GGA-PBEsol predicts that a BaCuPS₄(100) slab [I4̄] (10.1 Å film) has an E_vac − E_VBM of 4.96 eV.

GGA-PBEsol predicts that a C₄HfSiZr₂(112̄0) slab [P3m1] (5.2 Å film) has an E_vac − E_VBM of 3.15 eV.

LDA gives a sheet of MnCr2O8 [P-3] (1 layer) an E_vac − E_VBM of 8.57 eV.

GGA-PBEsol predicts that an O₄Sr₂Zr(010) slab [Pbam] (5.1 Å film) has an E_vac − E_VBM of 4.19 eV.